compound  space group  system  theory  result
M'-YTaO4  P2/c  -1.2% biaxial strain in the (010) plane  PET-OMAD-S (machine-learned potential)  energy relative to the unstrained cell 3.753 meV/atom; mean in-plane stress, positive in tension -4.225 GPa
double perovskite Sr₂MgWO₆  I4/m  +1% [001] uniaxial strain, lateral dimensions fixed  LDA  energy relative to the unstrained cell 0.856 meV/atom; uniaxial stress, positive in tension 2.679 GPa
NiAs-type BaO  P6₃/mmc  -2.4% [1-100] uniaxial strain, lateral dimensions fixed  SevenNet-l3i5+D3(BJ) (machine-learned potential)  energy relative to the unstrained cell 4.475 meV/atom; uniaxial stress, positive in tension -2.886 GPa
ordered In₀.₅Ga₀.₅Se  R3m  biaxially strained by -1% in the (0001) plane  LDA  energy relative to the unstrained cell 1.615 meV/atom; mean in-plane stress, positive in tension -1.032 GPa
Sb₂Te₃  -  two-dimensional (2D) nanosheet, isotropic in-plane strain of +3%  PBE+D3(BJ)  energy relative to the unstrained cell 12.95 meV/atom; mean in-plane stress, positive in tension 2.128 N/m
SnSi₅Ge₆  C2  uniaxial strain ε = +3% along [010]  PBEsol  energy relative to the unstrained cell 6.211 meV/atom; uniaxial stress, positive in tension 3.049 GPa
tetragonal CsAuI₃  -  biaxially strained by +2.4% in the (100) plane  PBE  energy relative to the unstrained cell 1.911 meV/atom; mean in-plane stress, positive in tension 0.279 GPa
ordered HgSe₀.₄Te₀.₆  C2  biaxially strained by -1.5% in the (001) plane  PBE  energy relative to the unstrained cell 2.299 meV/atom; mean in-plane stress, positive in tension -0.725 GPa
Mg3ZnO4  Pm-3m  -3% uniaxial strain along [111]  rigid-ion Morse (force field)  energy relative to the unstrained cell 7.090 meV/atom; uniaxial stress, positive in tension -7.888 GPa
Pb2OFCl  Cmme  +1.6% biaxial strain in the (001) plane  MACE-MPA-0 (machine-learned potential)  energy relative to the unstrained cell 2.127 meV/atom; mean in-plane stress, positive in tension 0.923 GPa
RhIrO₄  Cmmm  biaxially strained by +2% in the (100) plane  PET-MAD-S 1.6 (machine-learned potential)  energy relative to the unstrained cell 14.76 meV/atom; mean in-plane stress, positive in tension 10.68 GPa
WO3  Pm-3m  -1.5% uniaxial strain along [001]  PBEsol  energy relative to the unstrained cell 6.862 meV/atom; uniaxial stress, positive in tension -10.43 GPa